## cubic Al1 Co1 Cu1 Ni1 (No. 216)
RPBE results
remark: not the ground state
formation enthalpy: -0.17 eV per atom

## hexagonal Mo1 Se4 Ta1 (No. 187)
rev-vdW-DF2 results
formation enthalpy: -0.74 eV per atom